Computed values

silicon dangling bond with two Si neighbors and one O neighbor, near the interface between Si(001) and HfO2, 0.4 Å into the Si from interface 1, the upper (001) face of Si against HfO2, total charge 0, reaction: Si• + HCl → Si-Cl + H
functional: LC-ωPBE
remark: one path at one site in one model; the released atom ends up bonded, not free; an end point may not be fully relaxed; the path dips below its start; not checked against measurements
E_IS relative to neutral DB + HCl(g): 1.26 eV

a Ge dangling bond (backed by three Ge) near the interface of HfO2 on Ge(001), 0.7 Å into the Ge from interface 2, the lower (001) face of Ge against HfO2, total charge 0, reaction: among the atoms of Ge• + HCl, a step that breaks Ge-Ge, Hf-O and O-H and forms Ge-H and Hf-Cl
functional: r2SCAN+rVV10
remark: one path at one site in one model; the start was held apart, and is no minimum; not checked against measurements
E_IS relative to neutral DB + HCl(g): -1.77 eV